Ru(0001) with no preadsorbed species, band of the symmetric stretch of H bonded to B and Ru (the higher in wavenumber of 2 such; one mode per cell) at the reacting site after the step BH3 → BH2* + H*, A_cell = 1.0 nm² | rev-vdW-DF2 (remark: such values missed their lab check in r2SCAN+rVV10; the product may have lower forms) | harmonic wavenumber 1896 cm-1
otherwise H-terminated Ge(110), reaction Si2Cl6(g) → Si2Cl5* + Cl* (dissociative adsorption) at two bonded surface atoms (bare Ge and bare Ge), lateral cell area of 1.36 nm² | rev-vdW-DF2//r2SCAN+rVV10 (remark: not checked against measurements) | adsorption energy before reaction (negative if bound) -0.42 eV | reaction energy (from the separated reactants to the product) -1.13 eV
amorphous form of In2O3, O atom (bonded to 3 In; 3.03 Å from the defect) at an O vacancy (charge 0; the missing O was bonded to 3 In; nearest metals In at 1.9 Å, In at 2.0 Å, In at 2.3 Å, In at 2.5 Å and In at 3.4 Å) | HSE06 on r2SCAN geometries (remark: such values missed their lab check; a learned potential made the glass; it may ionize in a larger cell; includes a lasting rearrangement of the glass) | quadrupole coupling C_Q of ¹⁷O 4.29 MHz
amorphous indium gallium oxide with an atomic In:Ga ratio of 1:5, O atom (bonded to 3 Ga; 3.58 Å from the defect) at an O vacancy (charge 0; the missing O was bonded to 3 Ga; nearest metals Ga at 1.5 Å, Ga at 1.8 Å, Ga at 2.4 Å, Ga at 2.9 Å and In at 3.6 Å) | r²SCAN (remark: not checked against measurements; a learned potential made the glass; with the core hole its sign may differ) | initial-state O 1s binding-energy shift (relative to its element's mean in the defect-free film) -0.18 eV | initial-state O 1s binding-energy shift (relative to the same atom without the defect) -0.16 eV
wurtzite AlN with 16.7% Zn and 16.7% Zr on the cation sublattice, ε = 0% (biaxial), (0001) film, Al32Zn8Zr8N48 SQS supercell, collective wurtzite-to-wurtzite inversion via the layered-hexagonal geometry | LDA (remark: not checked against measurements) | switching barrier 283.7 meV per formula unit | energy of the reversed state relative to the start, with the dopants left in place -8.4 meV per formula unit | spontaneous polarization (half the charge switched along c) 119.2 μC/cm²
Ir in Fm-3m, substitutional Ca atom | RPBE on r2SCAN geometries (remark: not checked against measurements) | solution energy (against bulk Ca) 0.78 eV
gaseous MnCp(CO)2(N2)⁻, doublet, in loosely held pieces, anion of: dicarbonyl(cyclopentadienyl)(dinitrogen)manganese | ωB97X-D3(BJ) | shortest Mn-C distance 1.759 Å | shortest Mn-N distance 3.795 Å
amorphous indium gallium oxide with an atomic In:Ga ratio of 2:1, random O atom, defect-free | r2SCAN with half a core hole (remark: such values missed their lab check; a learned potential made the glass) | centroid of the O K-edge absorption (over 528 to 548 eV, with 1 eV broadening, calibrated to ZnO's measured peak, highest of 64 sites) 539.25 eV | scatter (1σ) of the centroid of the O K-edge absorption (over 64 sites) 0.31 eV | centroid of the O K-edge absorption (over 528 to 548 eV, with 1 eV broadening, calibrated to ZnO's measured peak, mean over the 10 sites where it's bonded to 2 In and 1 Ga) 538.72 eV | centroid of the O K-edge absorption (over 528 to 548 eV, with 1 eV broadening, calibrated to ZnO's measured peak, mean over the 10 sites where it's bonded to 2 In and 2 Ga) 538.87 eV | centroid of the O K-edge absorption (over 528 to 548 eV, with 1 eV broadening, calibrated to ZnO's measured peak, mean over the 7 sites where it's bonded to 3 In) 538.40 eV | centroid of the O K-edge absorption (over 528 to 548 eV, with 1 eV broadening, calibrated to ZnO's measured peak, mean over the 18 sites where it's bonded to 3 In and 1 Ga) 538.61 eV
MgO in Fm-3m, Hg on Mg's site, net spin 0 μB at charge 0 and 1 μB at charge -1 | DD-r2SCAN (remark: such values missed their lab check) | emission width at 0 K (hole capture at charge -1) 0.76 eV
gaseous P(NHMe)3, name: tris(methylamino)phosphine | binary-encounter-Bethe (BEB) theory on Hartree-Fock orbitals with an ωB97M-V threshold (remark: not checked against measurements) | electron-impact ionization rate coefficient (Maxwellian electrons, kT = 2 eV) 7.2e-16 m³/s | electron-impact ionization rate coefficient (Maxwellian electrons, kT = 3 eV) 4.6e-15 m³/s | electron-impact ionization rate coefficient (Maxwellian electrons, kT = 5 eV) 2.6e-14 m³/s | electron-impact ionization rate coefficient (Maxwellian electrons, kT = 10 eV) 1.3e-13 m³/s
Si dangling bond (backed by three Si) with added SH near the interface of nitrided SiO2 on Si(001), 1.4 Å deep in Si, measured from interface 1 | r²SCAN (remark: one site in one model; the site was built around H, so may be tight; a lower structure may be missing; its depth differs with its charge; not checked against measurements) | passivation reaction energy (negative if exothermic) exchanging atoms with orthorhombic S8 and H2 molecules (Fermi level at mid-gap of Si) -1.55 eV | passivation reaction energy (negative if exothermic) from H2S, releasing 1/2 H2 (Fermi level at mid-gap of Si) -1.27 eV
reaction H2O* + O* → 2 OH* on Si-terminated TaSi2(10-12) precovered with 11.8 O per nm², lateral cell area: 1.53 nm² | rev-vdW-DF2 (remark: this method missed its lab check on clean surfaces' barriers; the surface itself rearranges; the layer rearranges into a lower form than its reference; the layer has a lower arrangement that the search missed; the barrier may be too low, as DFT didn't follow the whole path) | activation barrier from the separately adsorbed reactants 0.49 eV | reverse activation barrier from the separately adsorbed products 2.36 eV
aqueous-phase Sn–O bond scission by HF + H3O⁺ in the SnO2 model cluster Sn(OH)2F-OSn(OH)3, extra explicit H2O: 3, etchant: 1 mol/L, preassociated, pathway: metal binds incoming ligand first | LC-ωPBE-D3(BJ)/SMD//B3LYP-D4 (remark: this method missed its lab check; includes the metal's uptake of water; the metal may hold too few waters; forms with a further bridge, which can be much lower, were left out) | Gibbs energy of the reactant complex relative to the separated reactants (25 °C) -130.8 kJ/mol
amorphous gallium zinc oxide with an atomic Ga:Zn ratio of 5:1, O atom (of those within 4 Å) whose 1s level changes most at an O vacancy (charge +2) | r2SCAN with a full core hole (remark: such values missed their lab check; a learned potential made the glass; some sites include a lasting rearrangement of the glass) | scatter (1σ) of the shift of the centroid of the O K-edge absorption (over 35 sites) 0.31 eV | shift of the centroid of the O K-edge absorption (relative to the same atom without the defect, mean over the 6 sites where it's bonded to 2 Ga and 1 Zn) 0.01 eV | shift of the centroid of the O K-edge absorption (relative to the same atom without the defect, mean over the 20 sites where it's bonded to 3 Ga) -0.17 eV | shift of the centroid of the O K-edge absorption (relative to the same atom without the defect, mean over the 5 sites where it's bonded to 3 Ga and 1 Zn) -0.07 eV
polar orthorhombic (Pca21) ZrO2 with Mg on 6.25% of the cation sites and Ta on 12.5% of the cation sites, stress-free, one quasi-random Zr26Ta4Mg2O64 cell | r2SCAN+rVV10 | mean Bader charge of Ta 3.03 e | mean Bader charge of Zr 2.69 e | mean Bader charge of Mg 1.78 e | mean Bader charge of O -1.34 e
hydroxylated anatase TiO2(001), with 4.7 terminal OH per nm², Cl atom (bonded to Si, and to Ti of the surface) of intact adsorbed SiH2Cl2, coverage 0.78 per nm² | PBEsol ΔSCF on r2SCAN+rVV10 geometries (remark: not checked against measurements; the real surface's full reconstruction is left out; partly dissociated, with a bond stretched by over 18%) | core-level Cl 2p3/2 binding-energy shift (relative to Cl bonded to Si in gaseous SiH2Cl2) -2.31 eV
gallium antimonide GaSb in F-43m, Ga PKA, PKA bonded to 4 Sb, 144-atom supercell, T = 0 K, recoil about 3° off [-1-1-1] and 68° from the direction to a bonded neighbor, impact parameter 2.3 Å with the Sb atom 4.5 Å ahead, single trajectory at a PKA energy of 6.31 eV | HSE06 on r2SCAN geometries (remark: not checked against measurements) | energy stored in the relaxed damage 4.66 eV
C-type La2O3, Pd at an interstitial site | r2SCAN with HSE06 band edges (remark: a further charge may be stable; a lower state may be missing) | highest stable charge 4 e
vertically stacked bilayer of HfSSe over SnS2 (HfSSe ordered Se-Hf-S from below) in AbC BcA stacking, stacking order: bottom → top, anions: uppercase, in-plane lattices: strained to match | rev-vdW-DF2 (remark: not checked against measurements; sensitive to the choice of valence shells) | energy relative to AbC AbC stacking 17.27 meV per unit cell | interlayer spacing between the facing atomic planes 3.073 Å
amorphous SiO2 surface with 4.1 OH groups per nm², band of the O-H stretch of weakly hydrogen-bonded OH bonded to Si (one mode per cell) at the reacting site after the step O-H* + (O)2Hf(C5H5)(NMe2)* → (O)3Hf(C5H5)* + HNMe2 (earlier: HfCp(NMe2)3 binds at O-H and loses NMe2 as HNMe2, then the grafted group loses NMe2 as HNMe2 to another O-H), A_cell = 1.5 nm² | rev-vdW-DF2 (remark: not checked against measurements; one small patch, and a learned potential made the glass; the product may have lower forms) | infrared intensity (per cell, field normal to the surface) 6.1 km/mol
indium gallium zinc oxide InGaZnO4 in P2/m, vacancy-W pair (Vac_Zn–W_In), Ga and Zn ordered in rows, charge 0, spin 1/2, on the In site with 6 O at a mean 2.19 Å, about C1 symmetry, nucleus: In with 6 O at 2.16 to 2.21 Å, 3.48 Å from the atom with the most spin | r2SCAN on HSE06 geometries (remark: sensitive to the k-mesh; rough, as it's sensitive to the k-mesh; the isotropic part lacks core polarization) | isotropic ¹¹⁵In hyperfine coupling a 143 MHz | axial ¹¹⁵In hyperfine coupling b (A∥ = a + 2b) 1.94 MHz
pre-reaction complex of the gas-phase protolysis TaCl4F + HF → TaCl3F2 + HCl, in the singlet electronic state | ωB97X-D3(BJ) | H-Cl distance (bond that the reaction forms) 2.34 Å | H-Cl Mayer bond order (bond that the reaction forms) 0.05
the gas-phase ligand exchange Ti(N(CH3)2)2Cl2 + Zn(C2H5)2 → Ti(N(CH3)2)2(C2H5)Cl + Zn(C2H5)Cl | ωB97X-D3(BJ) | Ti-C distance (new bond in the first product) 2.08 Å | Ti-C Mayer bond order (new bond in the first product) 1.08 | Hirshfeld charge on the Ti in the first product 0.47 e | Zn-Cl distance (new bond in the second product) 2.11 Å | Zn-Cl Mayer bond order (new bond in the second product) 1.02 | Hirshfeld charge on the Zn in the second product 0.50 e
gas-phase silyl group transfer between WO2Cl2 and SiH2Cl2 producing WO2(SiHCl2)Cl and HCl | r2SCAN-D4//ωB97X-D3(BJ) (remark: not checked against measurements) | reaction enthalpy at 298 K 128.8 kJ/mol
reactant complex of the gas-phase ligand exchange AlF3 + Si(CH3)3(N(CH3)2) → Al(N(CH3)2)F2 + SiF(CH3)3, in the singlet electronic state | ωB97M-V//ωB97X-D3(BJ) (remark: not checked against measurements) | enthalpy at 298 K relative to the separated reactants -186.7 kJ/mol
freestanding anatase (I41/amd) TiO2 (101) slab with 6 cation layers, 2×1, bare, 1 Hf for Ti per cell (39 Å²), dopants in the cation layer just beneath the outermost one | one-shot HSE06 on r2SCAN+rVV10 orbitals and geometries (remark: not checked against measurements; one-shot gaps come out too wide in this compound; the k-mesh can miss a band edge) | electron affinity (face near the dopants) 4.31 eV | electron affinity (far face) 4.22 eV | computed band gap (counting any surface states) 4.2 eV
OSG network (SiCOH) of composition Si32C16O48H32 whose bridging units are 25% CH2, reaction Si-C + H2S → Si-SH + H-C of one molecule with one Si-C bond, a single 1.87 Å bond, picked for its low TS energy, between the attacked Si (bound to 2 O, 2 C) and the leaving C (bound to 2 H, 2 Si, angles to the bond 109°, 110°, 111°) | r2SCAN+rVV10 (remark: barely checked against measurements; the glass is a bond-switching model; probably about 0.2 eV too low, to judge by coupled cluster on molecules) | transition-state energy (relative to the free gas and the empty glass) 1.82 eV | activation barrier (from the molecule's lowest state beside the bond) 2.41 eV
cubic Y2O3, P at the O position, optimal growth conditions for doping, P at -0.07 eV and O at -4.01 eV on a chemical-potential scale where the pure elements are 0 | r2SCAN with HSE06 band edges (remark: an unsure finite-size correction; not checked against measurements) | formation energy with Fermi level at valence band top (charge +7) -11.41 eV | formation energy with Fermi level at valence band top (charge +6) -9.85 eV
the aqueous cleavage of the Si-Si bond of Si(OH)2-Si on an edge of a ten-atom cage cut from silicon and capped with H, as on a (100) face (a cluster model of silicon) by water (helped by NH3), 3 further explicit waters, etchant at 1 mol/L, associative path | PBE0-D3(BJ)/SMD//B3LYP-D4 (remark: this method missed its lab check; the change with temperature is unreliable) | log10 of the Eyring rate per bond in s⁻¹ (80 °C, 1 mol/L of etchant) 4.7
a free-standing (001) film of 4 cation layers cut from polar orthorhombic (Pca21) Hf0.5Zr0.5O2, polar axis c, Hf and Zr in alternate planes, with 2 H2O taken up on each face per 26 Å² cell | LDA on r2SCAN+rVV10 geometries (remark: not checked against measurements; it may have no barrier to the lower form; sensitive to the arrangement of H; only metastable) | vacuum level at the polarization's positive face minus that at its negative face -0.46 eV
a Si dangling bond (backed by two Si and one O) near the interface of Al2O3/SiO2 on Si(001), 0.5 Å into the Si from interface 1, the upper (001) face of Si against SiO2, total charge 0, reaction: Si• + H2 → Si-H + H | RPBE + transition-state theory with a kT/h prefactor (remark: one path at one site in one model; the released atom ends up bonded, not free; the same calculation in HSE06 missed its lab check) | log10 of the zero-point-corrected forward rate per second (at 125 °C) 3.2 | log10 of the zero-point-corrected forward rate per second (at 400 °C) 7.4 | log10 of the zero-point-corrected reverse rate per second (at 125 °C) 3.6 | log10 of the zero-point-corrected reverse rate per second (at 400 °C) 7.6
layered hexagonal phase of GaN containing calcium at 16.7% and titanium at 16.7% of the cation sites, constrained to stay flat, lattice-matched in plane to wurtzite (0001), biaxially strained by 0%, one SQS supercell (Ga32Ca8Ti8N48) | LDA (remark: the same calculation in HSE06 missed its lab check) | computed band gap (counting any defect levels) 1.2 eV